First-principles data

Formula	Case	Method	Remark	Electron-impact ionization rate coefficient (Maxwellian electrons, kT = 2 eV) [m³/s]	Electron-impact ionization rate coefficient (Maxwellian electrons, kT = 3 eV) [m³/s]	Electron-impact ionization rate coefficient (Maxwellian electrons, kT = 5 eV) [m³/s]	Electron-impact ionization rate coefficient (Maxwellian electrons, kT = 10 eV) [m³/s]
gaseous TaCl4(hfac)	name: tetrachloro(hexafluoroacetylacetonato)tantalum	binary-encounter-Bethe (BEB) theory on Hartree-Fock orbitals with an ωB97M-V threshold	not checked against measurements	2.5e-16	2.7e-15	2.3e-14	1.5e-13